DFT results

We ran HSE06 on the (100) Zn5Au2Co surface [I4/mmm, tetragonal] (film thickness 9.8 Å) and found that its calculated electronic band gap is 0.00 eV.

We ran PBEsol+DMFT on the (10-10) InNi3 surface [P63/mmc, hexagonal] (film thickness 13.7 Å) and found that its maximum dynamically screened moment of a d shell in the paramagnetic state is 0.396 μ_B, its maximum short-time (τ = 0) d-shell moment is 1.022 μ_B and its quasiparticle mass renormalisation is 1.977.

When the (100) PdRhHf4 surface [Cmmm, orthorhombic] (film thickness 4.6 Å) is calculated with HSE06, the workfunction is 3.85 eV.

We ran r2SCAN on Sc4HfZr3Ir4Co4 [P-43m] (remark: doubtful: it includes the strain energy of another functional's geometry) and found that its formation energy is -0.78 eV/atom.

When Sb3SeS2 [P1, triclinic] is calculated with HSE06+D3(BJ) (remark: doubtful), the density of electronic states g(E) within roughly 0.4 eV on either side of the Fermi level is 0.065 states/eV per atom.

We ran MS-B86bl on an In atom occupying a Sr lattice site (InSr) in tetragonal TiSrO3 (1 of 8 replaced) (remark: doubtful: the cell's symmetry or starting geometry may have kept it from a lower structure) and found that its cell spin magnetic moment is 0.469 μ_B and its maximum site-projected spin moment is 0.061 μ_B.

We ran r2SCAN on Y substituting for Bi in tetragonal zircon BiVO4 [I41/amd] (1 in 6) and found that its substitutional energy is -7.03 eV.

When a Zn atom occupying a Ga lattice site (ZnGa) (site 2 of 5) in Ga5In2P4As3 [Cm, monoclinic] (1 of 10 replaced) is calculated with HSE06 (remark: doubtful: it includes the strain energy of another functional's geometry), the substitutional energy is 1.13 eV.

We ran rMS-RPBEl on the (110) NbHf2CN2 surface [I4mm, tetragonal] (film thickness 4.5 Å) and found that its workfunction is 2.24 eV.

When Ta2Se [P4/nmm] is calculated with HSE12s, the density of electronic states g(E) within roughly 0.4 eV on either side of the Fermi level is 0.508 states/eV per atom.

We ran HSE06 on an In atom occupying a Pb lattice site (InPb) (6-fold site) in minium (Pb3O4) (1 of 12 replaced) and found that its calculated largest gap near EF is 2.070 eV and its calculated E_gap (HOMO-LUMO) is 0.000 eV. In experiments on undoped Pb3O4 (red lead, P42/mbc), the band gap is 2.14 eV.

When ReMg7P4N12 [P1, triclinic] (dopants on mutually distant sites) is calculated with LDA, the cell spin magnetic moment is 6 μ_B and the maximum site-projected spin moment is 1.995 μ_B.